With r2SCAN+rVV10, we obtain for Cu2HgGeTe2Se2 [#5] a rms displacement at 298 K (Cu, a) of 0.140 Å, a rms displacement at 298 K (Cu, b) of 0.134 Å, a rms displacement at 298 K (Cu, c) of 0.133 Å, a rms displacement at 298 K (Hg, a) of 0.147 Å, a rms displacement at 298 K (Hg, b) of 0.151 Å and a rms displacement at 298 K (Hg, c) of 0.153 Å. Calculations on CsAuUTe3 [Cmcm] with r2SCAN+rVV10 shifted to the HSE06 gap yield an onset of direct absorption at 10 per μm of 2.17 eV. Calculations on BaIrPdIn2 [#129] with r²SCAN yield a field gradient Vzz (Ir) of -10.0 ×10²¹ V/m² and a field gradient's asymmetry (Ir) of 0.00. Calculations on GaIrS [#31] with r²SCAN yield a field gradient Vzz (Ir) of 31.1 ×10²¹ V/m² and a field gradient's asymmetry (Ir) of 0.59. Calculations on KF5 [#2] with r²SCAN yield a net moment of 0.00 μB/atom. With r²SCAN, we obtain for Ti2Co2Sn [#65] a magnon bandwidth of 401 meV, a fastest magnon speed of 73 km/s and a slowest magnon speed of 35 km/s. Calculations on La2Au6In [#164] with r²SCAN yield a field gradient Vzz (Au) of -7.88 ×10²¹ V/m² and a field gradient's asymmetry (Au) of 0.10. Calculations on the 193Ir Mössbauer spectrum of Sc3Ni2Ir [#123] with r²SCAN yield a quadrupole splitting (Ir) of 0.90 mm/s, a field gradient Vzz (Ir) of 5.83 ×10²¹ V/m² and a field gradient's asymmetry (Ir) of 0.00. Calculations on La5HgTe4 [I4/m] with r2SCAN+rVV10 yield a field gradient Vzz (Hg) of -6.01 ×10²¹ V/m², a field gradient's asymmetry (Hg) of 0.00, a quadrupole coupling size (Hg) of 56.3 MHz and a highest NQR line (Hg) of 28.1 MHz. Calculations on holes in potassium rhodizonate (KC3O3) with HSE06 with spin–orbit coupling yield a Seebeck coefficient at 900 K (doping 1e+18 per cm³) of 752 μV/K, a Seebeck coefficient at 900 K (doping 1e+19 per cm³) of 554 μV/K, a Seebeck coefficient at 900 K (doping 1e+20 per cm³) of 355 μV/K and a Seebeck coefficient at 900 K (doping 1e+21 per cm³) of 151 μV/K. Calculations on BaYbSi4N7 [P63mc] with r2SCAN and HSE06 yield a strongest infrared line of 787 cm-1, a strongest infrared line's intensity of 3998 km/mol, a total infrared intensity of 16461 km/mol and a highest polar longitudinal frequency of 1057 cm-1. Calculations on TiNb2Pt [#40] with r²SCAN yield a field gradient Vzz (Pt) of 2.12 ×10²¹ V/m² and a field gradient's asymmetry (Pt) of 0.16.